Calculated properties

With one-shot HSE06 on r2SCAN+rVV10 orbitals and geometries, we obtain for an unsupported c-ZrO2(111) film (P-43m, 5 cation layers) (at -6% biaxial strain, bare, held to its symmetry) (remark: not checked against measurements) an excess energy of the equally strained parent bulk over the zero-strain bulk monoclinic polymorph (P21/c) of 284.8 meV per cation. With one-shot HSE06 on r2SCAN+rVV10 orbitals and geometries, we obtain for a Pca2_1 Hf0.5Zr0.5O2 (001) slab in vacuum (6 cation layers) (polar axis c, Hf and Zr in alternate planes, at +3% biaxial strain, bare, faces named by its polarization as cut) (remark: not checked against measurements) an excess energy of the equally strained parent bulk over the zero-strain bulk monoclinic polymorph (P21/c) of 145.8 meV per cation. With r2SCAN on r2SCAN+rVV10 geometries, we obtain for a Pca2_1 HfO2 (011) slab in vacuum (8 cation layers) (polar direction c, strained +1.5% along both in-plane directions, no surface passivation) (remark: not checked against measurements) an excess energy of the equally strained parent bulk over the zero-strain bulk monoclinic polymorph (P21/c) of 73.6 meV per cation.